At the DFT (r2SCAN) level, Ba4SnF10 [I4/m] (remark: has imaginary modes) shows a largest imaginary phonon frequency of -93 cm-1, an ω_max of 341 cm-1 and a maximum ωLO(Γ) of 341 cm-1.

According to DFT (r2SCAN), orthorhombic Ca₂ZnAs₂ [Cmc2₁, #36] has a band center of the strongest IR absorption of 204 cm-1, a highest infrared intensity among the vibrational modes of 567 km/mol, a ΣI_IR of 1656 km/mol and a frequency of the highest polar LO mode of 263 cm-1.

At the DFT (r2SCAN) level, monoclinic Ba₃Sr₂CaO₆ [C2/m, #12] shows an ω_max of 455 cm-1, a maximum ωLO(Γ) of 455 cm-1, a phonon band centre of 196 cm-1, a first-moment Debye temperature of 376 K, a largest phonon band gap of 0 cm-1 and a vibrational zero-point energy of 36.5 meV/atom.

According to r²SCAN + SOC, monoclinic ordered MgSiAs₀.₅P₁.₅ [C2, #5] has an intrinsic carrier conc. (T = 900 K) of 3.4e+15 per cm³.